Within r2SCAN+rVV10, Ac5SbSe4 (I4/mmm, #139) is found to have a magnetic moment per atom of 0.00 μB/atom.
Within r2SCAN+rVV10, Ca2Bi4O7I2 (Cm, #8) is found to have a magnetic moment per atom of 0.00 μB/atom.
FeNiP (I-4m2, #119) was studied in r2SCAN meta-GGA, where its magnetic moment per atom equals 0.00 μB/atom.
Within r2SCAN meta-GGA, Na3FeV2O8 (P-3, #147) is found to have a magnetic moment per atom of 0.00 μB/atom.
Within r2SCAN+rVV10, Ba2(OH)4·3H2O (Pm, #6) is found to have a magnetic moment per atom of 0.00 μB/atom.
Within r2SCAN+rVV10, SrNiF6 (R-3m, #166) is found to have a magnetic moment per atom of 0.00 μB/atom.
Cs5Pt4Tl (P-42m, #111) was studied in r2SCAN meta-GGA, where its magnetic moment per atom equals 0.00 μB/atom.
Within DFT (PBE), Tm2Pd3PtSn2 (R3m, #160) (remark: 4f moments left out) is found to have a magnetic moment per atom of 0.00 μB/atom.
LiRhPb (Pnma, #62) was studied in r2SCAN meta-GGA, where its magnetic moment per atom equals 0.00 μB/atom.
RbK4IO6 (Cm) was studied in r2SCAN meta-GGA, where its magnetic moment per atom equals 0.00 μB/atom.
Within r2SCAN meta-GGA, rock-salt VC (Fm-3m) is found to have a magnetic moment per atom of 0.00 μB/atom.
Li3Fe3Mo2O12 (I-4m2, #119) was studied in r2SCAN+U (remark: the magnetic order is undecided), where its magnetic moment per atom equals 0.24 μB/atom.